PBEsol run on Si4TaW (space group Cmmm), (010) facet, 15.9 Å thick layer finished: surface energy γ = 2.49 J m⁻²
LDA run on BrPTi (space group P3m1), 2D form, 3-layer (remark: doubtful) finished: ionization potential = 4.79 eV
PBE run on SSeZn2 (space group R3m), (11-20) facet, 5.8 Å thick layer finished: E_vac − E_CBM = 3.36 eV
HSE06@PBE run on molybdenum dioxydibromide (MoO2Br2) (space group Cc), 2D form, 2-layer finished: ionization potential = 7.61 eV
r2SCAN run on molybdenum digermanide (MoGe2), thin film exposing the (001) face, thickness ~8 Å, Al replacing the outermost Ge atoms finished: calculated band gap = 0.00 eV
PBEsol run on K6MnCl8 (space group Fm-3m) finished: formation energy per atom = -1.82 eV/atom
PBE+D3(BJ) run on Sn2GeSi (space group Pmm2) finished: density of states within about 0.4 eV of the Fermi energy = 0.100 states/eV per atom, Hill-averaged shear modulus GH = 32.10 GPa, Hill-averaged Young's modulus = 78.83 GPa
PBE run on ScZn3 (space group P63/mmc), (0001) facet, 6.6 Å thick layer finished: mean nearest-neighbour (NN) spacing = 2.765 Å, film thickness t from the outermost nuclear positions = 4.524 Å, minimum atomic pair distance r_min = 2.713 Å